Calculated properties

formula, case, theory, remark, result
"free-standing HfO₂ slab (parent phase: polar orthorhombic Pca21, orientation: (001), cation layers: 3)", "polarization along c, 1 F⁻ adsorbed on the positive surface and 1 O replaced by F on the negative surface per 26 Å² cell", HSE06 on r2SCAN+rVV10 geometries, not checked against measurements; the k-mesh can miss a band edge, electron affinity of the P+ face measured from the bulk EC 1.46 eV; Eea relative to the bulk conduction-band edge (negatively polarised face) 2.87 eV
"free-standing Hf₀.₅Zr₀.₅O₂ slab (parent phase: polar orthorhombic Pca21, orientation: (011), cation layers: 8)", "polar axis along c, alternating Hf and Zr planes, 1 H₂O adsorbed per 37 Å² surface cell on each side", r2SCAN+rVV10, not checked against measurements; it may have no barrier to the lower form; sensitive to the arrangement of H; only metastable; the k-mesh can miss a band edge, electron affinity of the P+ face measured from the bulk EC 1.37 eV; Eea relative to the bulk conduction-band edge (negatively polarised face) 3.38 eV
"substrate-free ZrO₂ film 5 cation layers thick, cut parallel to the (101) plane of the tetragonal P42/nmc crystal", "bare surfaces, 2 × 1 lateral supercell, indices for lattice parameters 3.6, 3.6 and 5.2 Å", one-shot HSE06 on r2SCAN+rVV10 orbitals and geometries, not checked against measurements; the k-mesh can miss a band edge, "electron affinity (EA) based on the bulk conduction band edge, averaged over the top and bottom surfaces 2.50 eV"